[DFT-HSE06] triclinic Ba2LaRuO6 in P-1, Br at the Ru position, 1 in 4 (remark: not the ground state): computed largest energy gap near the Fermi level = 1.444 eV, computed electronic gap between occupied and empty levels = 1.444 eV, total magnetization of the cell = 9 Bohr magnetons, largest local spin magnetic moment μ_spin = 1.903 Bohr magnetons
[DFT-HSE06] monoclinic Y4SnSbS2 in P2/m: cell volume per atom = 25.4 Å^3/atom
[DFT-r2SCAN] Nb2Pt2Ag5Pd3 in Cm: DOS near EF (about ±0.4 eV) = 0.582 states/eV per atom, Hill shear modulus = 46.41 GPa, E_Hill = 126.8 GPa, formation energy referenced to the Cmmm phases of NbPtPd4 and NbPtAg4 = -31.35 meV atom⁻¹, Poisson's ratio from the Hill-averaged bulk and shear moduli = 0.366, longitudinal acoustic velocity (polycrystalline average) = 4.240 km/s
[DFT-r2SCAN] BaMnAl3 in Pm-3m, K substituting for Ba, 1 in 8: substitutional energy = 1.35 eV